Within r²SCAN, TaRu3 [R-3m] is found to have a 5d orbital population per Ta atom (occupied states) of 3.8, a centroid of the occupied Ta 5d PDOS (EF = 0) of -2.86 eV, a 4d orbital population per Ru atom (occupied states) of 7.2 and a centroid of the occupied Ru 4d PDOS (EF = 0) of -2.70 eV.